Calculated properties

crystal; space group; theory; computed direct–fundamental quasiparticle gap difference (G₀W₀, electron–hole interaction neglected) [eV]
AcAlO3; Pm-3m; G0W0@r2SCAN; 0.00